DFT results

[r2SCAN+rVV10] hydroxylated α-cristobalite SiO2(101) with 4.9 single silanols per nm², reaction O-Hf(MeCp)2(OMe)* + H → O-Hf(MeCp)2* + MeOH (ligand's removal by a hydrogen atom; following O-H* + Hf(MeCp)2Me(OMe) → O-Hf(MeCp)2(OMe)* + CH4; the grafted Hf is bonded to one O of the surface), surface supercell of 1.63 nm² (remark: not checked against measurements): E(separated products) − E(separated reactants) = 0.03 eV